According to r2SCAN, an O–O defect pair (O_i–O_i) in monoclinic HfO2 (charge +2, atom: O with 2 O at 1.47 to 1.51 Å and 2 Hf at 2.29 to 2.54 Å, part of the defect) has a Bader charge of O (ground state) of -0.17 e.
At the r²SCAN on r²SCAN+rVV10 geometries level, a surface O atom (bonded to Si, and to Mo of the adsorbate; accepting an H bond from O; 0.7 Å below the adsorbate-free surface's top heavy atom) beside reacted Mo(NtBu)2(NMe2)2 (turned into C12H31MoN4 (with H from the slab, on O)) on amorphous SiO2 surface at a coverage of 4.1 OH per nm² (adsorption density 0.34 nm⁻²) (remark: one small patch, and a learned potential made the glass; the surface is metastable, as it has a lower form; other products may be lower) shows a Bader charge of O (ground state) of -1.49 e and a Bader charge of O (with the core hole, counting its charge) of -0.87 e.
According to r²SCAN on r²SCAN+rVV10 geometries, a surface O atom (bonded to H and Ga, and to Si of the adsorbate; 0.5 Å below the adsorbate-free surface's top heavy atom) beside intact adsorbed SiCl4 on amorphous InGaZnO4 surface at a coverage of 6.9 OH per nm² (adsorption density 0.86 nm⁻²) (remark: one small patch, and a learned potential made the glass; the surface is metastable, as it has a lower form; at best metastable, as a reacted form is lower) has a Bader charge of O (ground state) of -1.41 e and a Bader charge of O (with the core hole, counting its charge) of -0.88 e.
According to r²SCAN on r²SCAN+rVV10 geometries, a surface O atom (bonded to 2 Al, and to Al of the adsorbate; accepting an H bond from O; level with the adsorbate-free surface's top heavy atom) beside the adsorbed product of the step O-AlMe2* + O3 → O-AlMe(CH2-OOOH)* (earlier: AlMe3 monomer binds at O-H and loses Me as CH4) on hydroxylated α-Al2O3(0001) slab carrying 15.3 bridging OH groups per square nanometer of surface (adsorption density 0.73 nm⁻²) (remark: the product may have lower forms) has a Bader charge of O (ground state) of -1.64 e and a Bader charge of O (with the core hole, counting its charge) of -0.93 e.
At the r²SCAN on r²SCAN+rVV10 geometries level, a surface O atom (bonded to 3 Ti, and to Hf of the adsorbate; 0.5 Å below the adsorbate-free surface's top heavy atom) beside the adsorbed product of the step Hf(NMe2)4 → Hf(NMe2)3* + NMe2* on bare anatase TiO2(101) (coverage 0.86 per nm²) (remark: the product may have lower forms) shows a Bader charge of O (ground state) of -1.27 e and a Bader charge of O (with the core hole, counting its charge) of -0.81 e.